DFT results

crystal, symmetry, system, functional, remark, result
4H-SiC, P63mc, "C on Si's site next to F on C's site, 4H polytype, charge +3, Cs symmetry, local vibrational mode: the highest of 2", r2SCAN, -, harmonic wavenumber 1020 cm-1; harmonic wavenumber (¹³C in place of ¹²C at the defect's C) 1000 cm-1
pristine Si(001)(2×1), -, "gain peak (mostly the symmetric Ge-H stretch of GeH3 bonded to Si) in the infrared difference spectrum (after less before, reacting groups only, field normal to the surface, 20 cm-1 line width) of the step GeH4(g) → GeH3* + H* (at the two atoms of one dimer (bare Si and bare Si)), 2.4 nm² cell", r2SCAN+rVV10, the product may have lower forms, harmonic wavenumber 2119 cm-1
"AlN(10-10), with one NH2 on each top Al and one H on each top N", -, "gain peak (mostly the symmetric N-H stretch of weakly hydrogen-bonded NH2 bonded to Al) in the infrared difference spectrum (after less before, reacting groups only, field normal to the surface, 20 cm-1 line width) of the step N-H* + Hf(NMe2)4 → N-Hf(NMe2)3* + HNMe2, 0.9 nm² cell", r2SCAN+rVV10, noisy force constants; the product may have lower forms, harmonic wavenumber 3479 cm-1
low quartz (SiO2), -, "C_Si-Li_i complex, charge -1, C1 symmetry, local vibrational mode: the highest of 3, mainly a stretch of O-C", PBEsol at r2SCAN's lattice, "its lab check passed, but had no case like this", harmonic wavenumber 1269 cm-1
β-Si3N4(0001) with 6.0 NH2 and 6.0 NH per nm², -, "band of the antisymmetric N-H stretch of NH2 bonded to Si (one mode per cell) at the reacting site after the step Mo(CO)6 → Mo(CO)5* + CO, 1.5 nm² cell", PBEsol, such values missed their lab check in r2SCAN+rVV10; the product may have lower forms, harmonic wavenumber 3489 cm-1
polar orthorhombic HfO2, Pca21, "Si_Hf-H_i complex, charge +1, C1 symmetry, local vibrational mode: the 2nd highest of 2, a bend or wag of H across its bond to O", PBEsol at r2SCAN's lattice, -, harmonic wavenumber 1208 cm-1
otherwise H-terminated Ge(110), -, "band of the Ge-H stretch of GeH bonded to two Ge (one mode per cell) at the reacting site after the step GeH3* → GeH* + H2(g) (at two bonded surface atoms (Ge-GeH3 and Ge-H)), 1.4 nm² cell", rev-vdW-DF2, the product may have lower forms, harmonic wavenumber 1812 cm-1
alpha-Al2O3, -, "C_Al-V_Al complex, charge -2, C3 symmetry, local vibrational mode: the highest of 2, 2-fold degenerate", PBEsol at r2SCAN's lattice, "its lab check passed, but had no case like this", harmonic wavenumber 1471 cm-1